{"compound": "amorphous In-Ga-Zn oxide (In:Ga:Zn = 3:1:1)", "system": "In atom (bonded to 6 O at 2.04 to 2.40 Å), defect-free, quenched sample 3", "method": "r²SCAN with semicore states", "remark": "such values missed their lab check, which had only other elements; a learned potential made the glass", "QCC C_Q for In-115 [MHz]": 300}
{"compound": "In-Ga-Zn oxide (amorphous, 1:1:2 metal atomic ratio)", "system": "In atom (bonded to 5 O; 3.43 Å from the defect) at an O vacancy (charge 0; the missing O was bonded to 1 In and 2 Zn; nearest metals In at 1.8 Å, Zn at 1.8 Å, Zn at 2.2 Å, Zn at 2.8 Å and In at 3.4 Å)", "method": "LAK on r²SCAN geometries", "remark": "such values missed their lab check, which had only other elements; a learned potential made the glass", "QCC C_Q for In-115 [MHz]": 331}
{"compound": "amorphous In-Ga-Zn oxide (In:Ga:Zn = 5:1:3)", "system": "In atom (bonded to 5 O; 2.73 Å from the defect) at interstitial H (charge +1; as a hydroxyl; nearest metals In at 2.6 Å, Zn at 2.6 Å, In at 2.6 Å, In at 2.6 Å and In at 2.7 Å)", "method": "LAK on r²SCAN geometries", "remark": "such values missed their lab check, which had only other elements; a learned potential made the glass", "QCC C_Q for In-115 [MHz]": 200}
{"compound": "amorphous InGaZnO4 generated with a cooling rate of 3 K/ps", "system": "In atom (bonded to 6 O; 3.63 Å from the defect) at interstitial H (charge -1; as a hydroxyl; nearest metals Zn at 2.3 Å, Ga at 2.3 Å, In at 2.5 Å, Ga at 2.8 Å and In at 2.8 Å)", "method": "DFT (r2SCAN)", "remark": "such values missed their lab check, which had only other elements; a learned potential made the glass; it may ionize in a larger cell; metals trap two of the electrons, and in HSE06 such forms are almost never as stable as charge +1", "QCC C_Q for In-115 [MHz]": -233, "η (EFG)": 0.24}
{"compound": "In-Ga-Zn oxide (amorphous, 2:1:1 metal atomic ratio)", "system": "In atom (bonded to 5 O; 2.43 Å from the defect) at interstitial H (charge +1; as a hydroxyl; nearest metals In at 2.4 Å, In at 2.5 Å, Ga at 2.6 Å, In at 2.8 Å and In at 3.0 Å)", "method": "HSE06 on r²SCAN geometries", "remark": "such values missed their lab check, which had only other elements; a learned potential made the glass", "QCC C_Q for In-115 [MHz]": 240}
{"compound": "In-Ga-Zn oxide (amorphous, 3:1:2 metal atomic ratio)", "system": "In atom (bonded to 6 O; 3.06 Å from the defect) at interstitial H (charge +1; as a hydroxyl; nearest metals In at 2.6 Å, In at 2.6 Å, In at 2.7 Å, Ga at 2.8 Å and Ga at 2.9 Å)", "method": "HSE06 on r²SCAN geometries", "remark": "such values missed their lab check, which had only other elements; a learned potential made the glass", "QCC C_Q for In-115 [MHz]": -70}
{"compound": "In2O3 in the amorphous state", "system": "In atom (with a share of the trapped electrons; neighbours O at 2.11, 2.24, 2.24 and 2.27 Å; nearest metal In at 2.87 Å; 3.12 Å from the defect) at interstitial H (charge -1; as a hydroxyl; nearest metals In at 2.6 Å, In at 2.7 Å, In at 3.0 Å, In at 3.1 Å and In at 3.2 Å)", "method": "HSE06 on r²SCAN geometries", "remark": "such values missed their lab check, which had only other elements; a learned potential made the glass; it may ionize in a larger cell; metals trap two of the electrons, and in HSE06 such forms are almost never as stable as charge +1; includes a lasting rearrangement of the glass", "QCC C_Q for In-115 [MHz]": 311, "η (EFG)": 0.65}
{"compound": "amorphous In-Ga mixed oxide with a molar In-to-Ga ratio of 1:1", "system": "In atom (bonded to 6 O at 2.10 to 2.55 Å), non-defective cell, melt-quench realization 4", "method": "DFT (r2SCAN)", "remark": "such values missed their lab check, which had only other elements; a learned potential made the glass; the sign means little, as η is near 1", "QCC C_Q for In-115 [MHz]": -141, "η (EFG)": 0.99}
{"compound": "In-Ga-Zn oxide (amorphous, 10:1:1 metal atomic ratio)", "system": "In atom (with a share of the trapped electrons; neighbours O at 2.11, 2.14, 2.24, 2.29 and 2.31 Å; nearest metal In at 2.88 Å; 1.91 Å from the defect) at an O vacancy (charge 0; the missing O was bonded to 3 In; nearest metals In at 1.3 Å, In at 1.9 Å, In at 2.5 Å, In at 3.6 Å and In at 3.6 Å)", "method": "DFT (r2SCAN)", "remark": "such values missed their lab check, which had only other elements; a learned potential made the glass; includes a lasting rearrangement of the glass", "QCC C_Q for In-115 [MHz]": -207, "η (EFG)": 0.63}
{"compound": "amorphous In-Zn mixed oxide with a molar In-to-Zn ratio of 1:3", "system": "In atom (bonded to 6 O; 2.61 Å from the defect) at interstitial H (charge -1; as a hydroxyl; nearest metals Zn at 2.0 Å, Zn at 2.2 Å, Zn at 2.6 Å, In at 2.6 Å and Zn at 2.7 Å)", "method": "LAK on r²SCAN geometries", "remark": "such values missed their lab check, which had only other elements; a learned potential made the glass; it may ionize in a larger cell; metals trap two of the electrons, and in HSE06 such forms are almost never as stable as charge +1", "QCC C_Q for In-115 [MHz]": 171}
{"compound": "amorphous In-Ga mixed oxide with a molar In-to-Ga ratio of 3:1", "system": "In atom (bonded to 6 O at 2.03 to 2.56 Å), non-defective cell, melt-quench realization 2", "method": "DFT (r2SCAN)", "remark": "such values missed their lab check, which had only other elements; a learned potential made the glass", "QCC C_Q for In-115 [MHz]": -206, "η (EFG)": 0.49}
{"compound": "amorphous In-Ga-Zn oxide (In:Ga:Zn = 4:2:3)", "system": "In atom (with a share of the trapped electrons; neighbours O at 2.06, 2.09 and 2.24 Å; nearest metal Ga at 2.66 Å; 3.84 Å from the defect) at an O vacancy holding one H (charge -1; as H on metal; the missing O was bonded to 2 In and 1 Ga; nearest metals Ga at 1.7 Å, In at 2.1 Å, Zn at 2.7 Å, In at 3.4 Å and Zn at 3.5 Å)", "method": "DFT (r2SCAN)", "remark": "such values missed their lab check, which had only other elements; a learned potential made the glass; it may ionize in a larger cell; metals trap two of the electrons, and in HSE06 such forms are almost never as stable as charge +1; includes a lasting rearrangement of the glass; the sign means little, as η is near 1", "QCC C_Q for In-115 [MHz]": -278, "η (EFG)": 0.93}